{"formula": "am-InGaZnO4", "case": "O atom (of a hydroxyl; neighbours Ga at 2.01 Å (which has 5 O), Zn at 2.01 Å (4 O), Zn at 2.10 Å (5 O); H at 0.971 Å; 0.97 Å from the defect) at interstitial H (charge +1; as a hydroxyl; nearest metals Ga at 2.4 Å, Zn at 2.4 Å, Zn at 2.5 Å, Zn at 2.8 Å and Ga at 2.9 Å)", "xc": "r²SCAN ΔSCF", "remark": "a learned potential made the glass; without the cell's charged background, about 0.2 eV higher per unit of positive charge", "core-electron binding energy shift ΔCEBE of O 1s from the O mean in the defect-free film [eV]": 1.50}
{"formula": "quartz (SiO2)", "sg": "P3_221", "case": "N interstitial defect, charge -2, spin 1/2, about C1 symmetry, nucleus: O with 2 Si at 1.58 to 1.74 Å, 2.57 Å from the atom with the most spin", "xc": "DD-PBE0 on HSE06 geometries", "remark": "this charge is never the stable one", "a_iso(¹⁷O) [MHz]": 2.30, "¹⁷O dipolar hyperfine coupling T (A∥ = a_iso + 2T) [MHz]": -1.26, "oxygen-17 quadrupole coupling constant (QCC) [MHz]": -4.94, "site spin magnetisation (Voronoi-cell integration) [electrons]": 0.003}